Computed values

## monoclinic HfO2 (P21/c), complex of Hf-site Ca and H in an interstitial position (Ca_Hf–H_i)
HSE results
remark: the host may rearrange around Ca_Hf–H_i(+2); the host may rearrange around Ca_Hf(0)
binding energy of the complex for Ca_Hf× + H_i• + h⁺ -> (Ca_Hf–H_i)•• (> 0 is attractive): 0.37 eV

## monoclinic ZrO2, complex of O-site C and F in an interstitial position (C_O–F_i)
PBE0 results
remark: C_O–F_i(0) can rearrange into a lower defect; the host may rearrange around C_O–F_i(0); C_O–F_i can rearrange into a lower defect; F_i can rearrange into a lower defect
binding energy of the complex for C_O• + F_i′ -> (C_O–F_i)× (> 0 is attractive): 1.89 eV

## alpha-Al2O3 (R-3c), complex of Al-site C and Al-site Ti (CAl–TiAl)
r²SCAN results
remark: C_Al–Ti_Al(-3) has rearranged away from the named sites; the host may rearrange around C_Al(-3)
binding energy of the complex for C_Al′′′ + Ti_Al× -> (C_Al–Ti_Al)′′′ (> 0 is attractive): 1.75 eV

## alpha-quartz SiO2 (P3221), Ga on Si's site next to interstitial H
PBE0 results
binding energy of the complex for Ga_Si× + H_i• -> (Ga_Si–H_i)• (> 0 is attractive): 0.72 eV
binding energy of the complex for Ga_Si′ + H_i• -> (Ga_Si–H_i)× (> 0 is attractive): 1.89 eV
binding energy of the complex for Ga_Si′ + H_i′ -> (Ga_Si–H_i)′′ (> 0 is attractive): -0.94 eV